crystal  space group  functional  result
triclinic Cu3Mn2O3F3  P1  r²SCAN  volume per atom 12.0 A^3/atom
monoclinic K2TaBr6  P21/c  r2SCAN+rVV10  spin polarisation of the current along its most favourable direction 0.0 %; maximum altermagnetic splitting ΔE_max 0.00 eV; avg. altermagnetic splitting ΔE_avg 0.000 eV; altermagnetic (AM) stabilisation energy ΔE = min(E_non-AM) − min(E_AM) -5.4 meV per magnetic atom
hexagonal Na2Co3Ni9As7  P-6  r²SCAN  density 7.53 g/cm3; E_hull (compound itself excluded from the hull) 18 meV/atom; atomisation energy per atom 4.03 eV/atom; DOS at the Fermi level 0.48 per eV per atom
monoclinic YZrTaO6  C2/c  r²SCAN  modulus of rigidity (G) 56 GPa; Young's modulus 148 GPa